- CrNi2 (I4/mmm), (001) surface, 10.7 Å film: LDA surface energy σ 3.04 J/m²
- Mg1 N1 Y3(10-10) surface (R-3c, No. 167), thickness t = 3.9 Å: HSE06 (remark: doubtful: it includes the strain energy of another functional's geometry) surface energy σ 1.07 J/m²
- Ga2 Te5(1 0 1) surface (I4/m, No. 87), thickness t = 5.1 Å: HSE06 surface energy σ 0.10 J/m²
- I3 Tl1(0 0 1) surface (Pnma, No. 62), thickness t = 9.6 Å: PBEsol surface energy σ 0.09 J/m²
- Al5 Co4 Ta1(1 1 0) surface (P4/mmm, No. 123), thickness t = 4.0 Å: WC (remark: doubtful: it includes the strain energy of another functional's geometry) surface energy σ 2.51 J/m²
- InGa2BAs4 (Cm), (010) surface, 3.9 Å film: mBEEF (remark: doubtful: it includes the strain energy of another functional's geometry) surface energy σ 0.36 J/m²
- PtPd8Zn2 (C2/m), (100) surface, 20.1 Å film: PBEsol surface energy σ 2.02 J/m²
- Ga1 Na1 Si1(11-20) surface (P63/mmc, No. 194), thickness t = 4.1 Å: HISS (remark: doubtful: it includes the strain energy of another functional's geometry) surface energy σ 0.85 J/m²
- AuCu2SiS4 (I-42m), (100) surface, 8.0 Å film: r2SCAN+SOC (remark: doubtful: it includes the strain energy of another functional's geometry) surface energy σ 0.52 J/m²
- ScPtCu (I4mm), (100) surface, 5.0 Å film: PBEsol surface energy σ 1.98 J/m²
- Rh3 W1(10-11) surface (P63/mmc, No. 194), thickness t = 6.4 Å: PET-OMAD-S (machine-learned potential) surface energy σ 2.92 J/m²
- Cd5 S1 Se2 Te2(0 1 0) surface (Cm, No. 8), thickness t = 6.6 Å: PBEsol surface energy σ 0.33 J/m²